Task: estimate the a learned potential result for Ge0.3Si0.08Te0.465Se0.155 glass.
Answer: density 4.795 g/cm³, number density 30.200 atoms/nm³ and mean coordination 2.803

Q: What does r2SCAN+rVV10 give for amorphous Ge84Pb16 oxide (remark: a learned potential made the glass; this method failed its lab check; its conductivities tend to be low)?
A: The Allen-Feldman thermal conductivity (600 K) is 0.584 W/(m K).